Cd-Zn-Al compound Cd4Zn2Al (space group I4/mmm); MACE-MPA-0 (machine-learned potential) (remark: doubtful: it relaxed to a cell whose proportions differ from the given one's by over 8%); lowest optical phonon frequency at Γ (imaginary shown as negative) -41.63 cm⁻¹
Rh-Pt-Ga compound Rh3PtGa2 (space group P2/m), +1% isotropic strain within the (001) plane; DFT-PBEsol; cell volume per atom 13.9 Å³ per atom
In2Ga3AlNP5 (space group Cm); DFT-r2SCAN; cell volume per atom 20.3 Å³ per atom
DyMn2O6 (space group P-31m); SevenNet-0 (machine-learned potential) (remark: not the ground state); arithmetic mean of the Voigt and Reuss shear moduli 58.76 GPa; isotropic Young's modulus in the Voigt–Reuss–Hill (VRH) scheme 154.4 GPa; elastic tensor component C11 237.2 GPa; elastic tensor component C12 109.2 GPa; elastic tensor component C13 97.72 GPa; elastic tensor component C33 177.8 GPa